## bixbyite In2O3 in Ia-3, vacancy of In, charge 0, spin 1/2, on the In site with 6 O at a mean 2.19 Å, about C2 symmetry
DD-PBE0 on HSE06 geometries results
net spin on all the In atoms: 0.00 electrons
net spin on all the O atoms: 1.00 electrons